First-principles data

- monoclinic La2AuSn2 (C2/m), (010) surface, La2AuSn2-terminated, with La2AuSn2 beneath: r2SCAN surface energy 1.09 J/m2
- NbMo7 (P4/mmm), (001) surface, ending in half a plane of NbMo over 2 Mo: r2SCAN surface energy 3.55 J/m2